Computed values

| formula | symmetry | case | method | remark | substitution energy [eV] |
|---|---|---|---|---|---|
| Ni6Zn2C | Fm-3m | Ag at the Zn position (AgZn), on 1 of 8 sublattice sites | OFR2 | doubtful: it includes the strain energy of another functional's geometry | 1.5 |